Simulation summary

amorphous InGaZnO4 with 6.9 OH/nm², band of the O-H stretch of weakly hydrogen-bonded OH bonded to two Zn (one mode per cell) at the reacting site after the step O-H* + MoO2Cl2 → O-MoO2Cl* + HCl, 1.2 nm² supercell
functional: PBEsol
remark: such values missed their lab check in r2SCAN+rVV10; one small patch, and a learned potential made the glass; the product may have lower forms
harmonic wavenumber: 3557 cm^-1

gas-phase ligand exchange Rh(Me-amd)(CO)2 + AlCl3 → RhCl(CO)2 + Al(Me-amd)Cl2, Me-amd: N,N'-dimethylacetamidinate
functional: ωB97X-D3(BJ)
molar reaction entropy ΔrS at T = 298 K and p = 1 bar: 17.4 J/(mol K)
zero-point vibrational energy contribution to the heat of reaction: 0.2 kJ/mol

monoclinic hafnium oxide, (Lu_Hf–Al_Hf) defect complex, q = -2
functional: r2SCAN
remark: such values missed their lab check
initial-state chemical shift of the O 1s binding energy with respect to the defect-free host, averaged over 2 atoms located 3.1 Å from the center of the defect: -0.66 eV
O 1s initial-state CLS (binding-energy scale, perfect-crystal reference) of one atom at a distance of 3.3 Å from the defect centre: -1.19 eV
O 1s initial-state CLS (binding-energy scale, perfect-crystal reference) of one atom at a distance of 3.5 Å from the defect centre: -0.63 eV
O 1s initial-state CLS (binding-energy scale, perfect-crystal reference) of one atom at a distance of 3.8 Å from the defect centre: -0.57 eV
O 1s initial-state CLS (binding-energy scale, perfect-crystal reference) of one atom at a distance of 3.9 Å from the defect centre: -0.47 eV
O 1s initial-state CLS (binding-energy scale, perfect-crystal reference) of one atom at a distance of 4.2 Å from the defect centre: -0.61 eV

SiH2(CH3)–H molecule in an aqueous medium, reactant, before attack at the bond written as a dash
functional: ωB97M-V/SMD//B3LYP-D4
bond order (Wiberg) of the Si–H linkage to the departing fragment: 0.95
IAO charge on the central Si atom: 0.82 e
IAO charge q(H) of the leaving atom: -0.17 e
energy of the highest occupied molecular orbital: -11.282 eV
lowest unoccupied MO energy (orbital may be spatially diffuse): 1.340 eV

H-terminated Si(110) except at the reaction site, reaction F* + H* → HF(g) (recombinative desorption) at two top atoms that face each other across a trough (Si-F and Si-H), surface cell area 1.25 nm²
functional: rev-vdW-DF2//r²SCAN+rVV10
remark: not checked against measurements
reaction energy with products at infinite separation: 3.22 eV
reaction energy ΔE before by-product desorption, products adsorbed: 2.98 eV
desorption energy E_des (gaseous product): 0.24 eV

amorphous In-Ga oxide (In:Ga = 1:5), O atom (bonded to 3 Ga; 3.69 Å from the defect) at an O vacancy with two H 4.0 and 5.8 Å away (charge +2; as one H on metal and a hydroxyl; the missing O was bonded to 3 Ga; the metals nearest to the vacant site are Ga at 2.1 Å, Ga at 2.2 Å, Ga at 2.6 Å, Ga at 2.8 Å and Ga at 3.0 Å)
functional: HSE06 on r²SCAN geometries
remark: such values missed their lab check; a learned potential made the glass; includes a lasting rearrangement of the glass
¹⁷O quadrupole coupling C_Q (eQV_zz/h): 6.26 MHz

bare (0001)-oriented ruthenium surface, C atom (bonded to H, O and 2 C; one of 4 alike) of intact adsorbed Ti(OiPr)4, adsorbate coverage of 0.63 per nm²
functional: RPBE ΔSCF on r²SCAN+rVV10 geometries
remark: its lab check passed, but had no case like this
BE(C 1s) relative to the Fermi edge with single-line experimental calibration: 286.10 eV

ordered Hf0.5Zr0.5O2 (space group Pc), (H_i–Y_Zr) defect complex, total magnetic moment 1 μB for q = +1 and 0 μB for q = 0, metastable configuration at q = 0
functional: r2SCAN
remark: the same atoms are lower as another defect; one charge would lose its carrier to a band; such values missed their lab check
effective phonon frequency ħΩ for charge state +1 in the +1/0 configuration coordinate diagram: 22 meV
reorganization energy in charge state 0, from the optimized geometry of charge state +1: 0.96 eV
Huang–Rhys factor on the q = 0 potential energy surface, starting from the q = +1 structure: 26
effective phonon frequency ħΩ for charge state 0 in the +1/0 configuration coordinate diagram: 31 meV
luminescence band width at 0 K for capture of an electron by the defect with charge +1: 0.54 eV

bare AlN (10-10) substrate, Ru atom (bonded to 9 C, and to Al of the surface) of intact adsorbed Ru(EtCp)2, adsorbate coverage of 0.59 per nm²
functional: HSE06 ΔSCF on r²SCAN+rVV10 geometries
remark: its lab check passed, but had no case like this; partly dissociated, with a bond stretched by over 18%; its calibration, in a metal, may not carry over; less sure for a transition metal in a compound
Ru 3d5/2 binding energy (referenced to the vacuum level of the adsorbate-free surface, calibrated to one measured line): 284.95 eV

O2* dissociation to 2 O* on PF3/Rh(111) at a coverage of 3.0 PF3/nm², 1.01 nm² surface supercell
functional: r²SCAN+rVV10//rev-vdW-DF2
remark: not checked against measurements; the slab's lower magnetic state isn't used
reaction energy at infinite separation of the adsorbed species: -2.79 eV

I elimination from adsorbed SiH2I2 to adsorbed SiH2I on Si-terminated PtSi(011) (lattice axes b < a < c) carrying 17.7 Pt/nm², 1.58 nm² surface supercell
functional: harmonic transition-state theory on optB88-vdW//rev-vdW-DF2
remark: the same calculation in rev-vdW-DF2 missed its lab check on clean surfaces' barriers; an adsorbed state may be short-lived; it may split as it lands; the saddle is mainly another motion than the bond's breaking; further bonds break past the saddle
log₁₀ of the forward rate constant kf (s⁻¹) at 200 °C: 10.3
log₁₀ of the forward rate constant kf (s⁻¹) at 300 °C: 10.7
log₁₀ of the forward rate constant kf (s⁻¹) at 400 °C: 10.9

dissociation step *Co(CH2CHCH2)(CO)3 → *Co(CO)3 + *CH2CHCH2 on the (110) facet of CoSi2 terminated by both Co and Si
functional: rev-vdW-DF2
remark: this method missed its lab check; an adsorbed state has a lower form, perhaps behind a barrier; the path may rise further; only an estimate, as no saddle converged; further bonds break past the saddle
activation energy from the adsorbed reactant: 0.10 eV

reaction 4 TiCpCl3(g) + SiHCl3(g) + H2(g) → TiSi(s) + 3 TiCl4(g) + 10 C2H2(g) + 3 HCl(g)
functional: r²SCAN+rVV10//rev-vdW-DF2
remark: this method missed its lab check, putting depositions too far uphill
ΔE_rxn (electronic): 28.39 eV
free energy change of the reaction at 200 °C, 1 bar of each gas: 19.54 eV
free energy change of the reaction at 300 °C, 1 bar of each gas: 17.91 eV
free energy change of the reaction at 400 °C, 1 bar of each gas: 16.28 eV

SiC (space group P63mc), As on Si's site at the threading edge (a-type) dislocation, 4H polytype, Burgers vector 1/3⟨11-20⟩, line along [0001], glide plane (1-100), lowest core structure found, one defect per 10.1 Å of line
functional: HSE06 on r²SCAN geometries
remark: the same calculation in r2SCAN missed its lab check in Si; may not be converged with the cell's size; a better reconstructed core would probably bind less
Eb to the dislocation (Eb > 0 attractive), EF − E_VBM = 0.97 eV: 1.06 eV
Eb to the dislocation (Eb > 0 attractive), EF − E_VBM = 1.89 eV: 2.10 eV

MgO (magnesium oxide), Pt_Mg defect, spin state with total moment 1 μB for defect charge -1 and 0 μB for defect charge -2
functional: HSE06 + one-dimensional multiphonon theory
remark: the carrier changes its orbital on the way; one vibration describes it poorly; such values missed their lab check badly, and real capture can be far faster
electron capture cross section by direct multiphonon emission at 300 K for the defect in charge state -1: 4.7e-24 cm²
electron capture cross section by direct multiphonon emission at 450 K for the defect in charge state -1: 3.9e-22 cm²
direct multiphonon electron capture coefficient at 300 K for the defect in charge state -1: 9.2e-17 cm³/s
Ea of the electron capture cross section around 300 K, defect initially in charge state -1: 0.33 eV

iPrOH adsorbed on GaN(0001), with OH on three in four of the top Ga atoms and H2O on the rest, adsorbed as the whole molecule, 0.95 per square nanometre
functional: r²SCAN+rVV10
remark: the slab has an unscreened polarization field; the surface is metastable, as it has a lower form
surface preparation energy (distortion to the adsorption geometry): 0.35 eV
deformation energy of the adsorbate: 0.06 eV
adsorbate-slab interaction energy, excluding deformation energies: -1.32 eV
ΔEc,nl on adsorption (nonlocal dispersion term): -0.25 eV